DFT results

Formula  System  Functional  Remark  Gallium-71 quadrupolar coupling C_Q [MHz]  η (EFG)
InGaZnO4 (amorphous, low density, 4.75 g/cm³)  Ga atom (neighbours O at 1.84, 1.87 and 1.87 Å; H at 1.62 Å; nearest metal Zn at 3.16 Å; 1.62 Å from the defect) at an O vacancy holding two H (charge 0; as two H on metals; the missing O was bonded to 2 In, 1 Ga and 1 Zn; nearest metals In at 2.0 Å, Ga at 2.3 Å, In at 2.5 Å, Zn at 2.5 Å and Zn at 3.4 Å)  r2SCAN meta-GGA  such values missed their lab check; a learned potential made the glass; the sign means little, as η is near 1  10.6  0.86